The etch step (*Si)2(*SiCl)Si• + SF6(g) → (*Si)2(*SiCl)SiF + SF5(g) (the dangling bond taking F from SF6) on Si(100)-(2×1), with one Cl on each dimer atom (1.18 nm² cell) was studied in transition-state theory on HSE06-D3(BJ)//r²SCAN+rVV10 (remark: this method missed its lab check on barriers; semilocal DFT tends to lower or remove radicals' barriers), where its log10 of the rate of crossing the barrier in s⁻¹ (from the gas at 1 Torr, per free site, 25 °C) equals -3.4, its log10 of the rate of crossing the barrier in s⁻¹ (from the gas at 1 Torr, per free site, 250 °C) equals -0.4, its log10 of the rate of crossing the barrier in s⁻¹ (from the gas at 1 Torr, per free site, 600 °C) equals 1.5, its log10 of the rate constant of crossing the barrier in s⁻¹ (from the adsorbed state, 25 °C) equals 3.6, its log10 of the rate constant of crossing the barrier in s⁻¹ (from the adsorbed state, 250 °C) equals 7.8 and its log10 of the rate constant of crossing the barrier in s⁻¹ (from the adsorbed state, 600 °C) equals 10.1.

The reaction O-SiH(NMe2)2* + N2O → O-Si(NMe2)2(OH)* + N2 (oxidant's insertion; following O-H* + SiH(NMe2)3 → O-SiH(NMe2)2* + HNMe2; the grafted Si is bonded to one O of the surface) on α-cristobalite SiO2(101) with 4.9 single silanols per nm² (1.63 nm² cell) was studied in transition-state theory on r²SCAN+rVV10 (remark: not checked against measurements), where its log10 of the rate of crossing the barrier in s⁻¹ (from the gas at 1 Torr, per free site, 100 °C) equals -19.4, its log10 of the rate of crossing the barrier in s⁻¹ (from the gas at 1 Torr, per free site, 200 °C) equals -14.6, its log10 of the rate of crossing the barrier in s⁻¹ (from the gas at 1 Torr, per free site, 300 °C) equals -11.4, its log10 of the rate of crossing the barrier in s⁻¹ (from the gas at 1 Torr, per free site, 400 °C) equals -9.2, its log10 of the rate constant of crossing the barrier in s⁻¹ (from the adsorbed state, 100 °C) equals -14.1 and its log10 of the rate constant of crossing the barrier in s⁻¹ (from the adsorbed state, 200 °C) equals -8.4.

The etch step (*Si)2SiF2 + HF(g) → (*Si)SiF3 + *SiH (HF breaking the Si-Si back bond; once the site has reacted with 1 F2) on Si0.5Ge0.5(100)-(2×1), with one F on each dimer atom (at the Si that starts bonded to F at 1.59, F at 1.59, Si at 2.33 and Si at 2.34 Å, whose 2.34 Å bond breaks, 1.22 nm² cell) was studied in transition-state theory on HSE06-D3(BJ)//r²SCAN+rVV10 with a CCSD(T) cluster correction (remark: r2SCAN+rVV10 missed its lab check on barriers; one random arrangement of the alloy), where its log10 of the rate of crossing the barrier in s⁻¹ (from the gas at 1 Torr, per free site, 25 °C) equals -20.6, its log10 of the rate of crossing the barrier in s⁻¹ (from the gas at 1 Torr, per free site, 250 °C) equals -10.8, its log10 of the rate of crossing the barrier in s⁻¹ (from the gas at 1 Torr, per free site, 600 °C) equals -5.4, its log10 of the rate constant of crossing the barrier in s⁻¹ (from the adsorbed state, 25 °C) equals -16.6, its log10 of the rate constant of crossing the barrier in s⁻¹ (from the adsorbed state, 250 °C) equals -4.4 and its log10 of the rate constant of crossing the barrier in s⁻¹ (from the adsorbed state, 600 °C) equals 2.1.